DFT results

Compound	Space group	Case	Functional	Remark	Result
monoclinic HfO2	P21/c	Fe on Hf's site, net spin 5 μB at charge -1 and 4 μB at charge -2	HISS	the host also self-traps holes; such barriers missed their lab check, and real ones can be far lower	E_b,p (classical, CC diagram, q = -2 before capture) 2.08 eV; Marcus-theory energy barrier to hole capture, initial charge -2 1.87 eV
4H-polytype SiC(0001) otherwise covered by H	-	reaction H2(g) + Cl* → H* + HCl(g) (exchange with a surface group; the two bonds swap partners) at a surface Si atom, adjacent Si-H group, surface supercell of 0.98 nm²	r²SCAN+rVV10	-	Bader charge on the reacting Si atom in the transition state 2.80 e; Bader charge on the reacting Cl atom in the transition state -0.58 e
amorphous SiO2 with 4.1 OH per nm²	-	Ga atom (in a molecule with no bond to the surface; bonded to 3 C) of intact adsorbed GaMe3, coverage 0.69 per nm²	r²SCAN ΔSCF on r²SCAN+rVV10 geometries	its lab check passed, but had no case like this; one small patch, and a learned potential made the glass; the surface is metastable, as it has a lower form; its calibration, in a metal, may not carry over	Ga 2p3/2 core ionization energy (relative to the vacuum level of the surface with no adsorbate, calibrated using one experimental peak) 1122.25 eV
a free-standing (001) film of 6 cation layers cut from rutile (P42/mnm) GeO2	-	bare	HSE06 on r²SCAN+rVV10 geometries	this method missed its lab check; the k-mesh can miss a band edge	ionization energy from the bulk VBM averaged over both surfaces 8.17 eV
reaction 3 Ir(acac)(CO)2(g) + 5 SiH3N(CH3)2(g) → Ir3Si5(s) + 3 CH3C(O)CHCCH2(g) + 2 CH3NCH2(g) + 3 HCN(g) + 9 CO(g) + 35/2 H2(g)	-	acac: acetylacetonate	ωB97M-V with measured sublimation enthalpies and rev-vdW-DF2's formation energy of the solid	this method missed its lab check	enthalpy change of the reaction at 298 K 14.34 eV
gaseous OsBr4	-	name: osmium tetrabromide	r²SCAN-D4//ωB97X-D3(BJ)	not checked against measurements	anion vertical detachment energy 3.93 eV
bare rutile TiO2(110)	-	ordered monolayer of the phosphonic acid C8H19O3P (R-PO(OH)2 → RPO3H* + H*, R = octyl, H* on a surface anion), packing density 5.23 molecules/nm², 2 per supercell	r²SCAN+rVV10 on rev-vdW-DF2 geometries	not checked against measurements; sensitive to the slab's thickness; not every molecule is bonded to the surface; protons moved, so the layer isn't quite the equation's product	monolayer formation energy per molecule from the uncoated substrate and the vapor (negative values favorable) -2.67 eV
wurtzite AlN	P63mc	N on Al's site, charge +1, spin 1/2, about Cs symmetry, nucleus: N with 1 N at 1.44 Å and 3 Al at 1.98 to 2.11 Å, 1.44 Å from the atom with the most spin	r²SCAN on HSE06 geometries	in a test radical the isotropic part was over 25% off the all-electron value	isotropic hyperfine parameter A_iso of ¹⁴N 2.69 MHz; ¹⁴N anisotropic hyperfine constant b (A∥ = a + 2b) 4.03 MHz
gas-phase ligand exchange Ti(N(CH3)2)2Cl2 + AlH3 → TiH(N(CH3)2)Cl2 + AlH2(N(CH3)2)	-	-	CCSD(T)//ωB97X-D3(BJ)	not checked against measurements	heat of reaction ΔH at 298 K 35.8 kJ mol⁻¹
gaseous MnO(OH)2⁺	-	triplet, cation of: dihydroxooxomanganese	ωB97X-D3(BJ)	a ground state's spin is unsure	ZPE 0.786 eV; lowest vibrational frequency in the harmonic approximation 69 cm-1; highest harmonic vibrational frequency 3757 cm-1
clean AlN(11-20) surface	-	reaction Zn (adatom) + Al (top layer) → Zn (top layer) + Al (adatom) (an adatom's exchange into the top layer), 1.07 nm² simulation cell	r²SCAN+rVV10	-	E_ZPE(TS) − E_ZPE(initial state) -0.04 eV; zero-point vibrational contribution to the energy of reaction -0.03 eV
Si(111), with one H on each top Si atom	-	etch step (*Si)GeH2(OH) → *SiH + GeH(OH)(g) (GeH(OH) leaving), 1.15 nm² cell	HSE06-D3(BJ)//r²SCAN+rVV10 with a ωB97M-V cluster correction	r2SCAN+rVV10 missed its lab check on barriers	ΔE‡ 1.62 eV; backward barrier from the surface-bound products 0.62 eV; ΔE_overall (maximum of later-state minus earlier-state energy, incl. desorption) 1.62 eV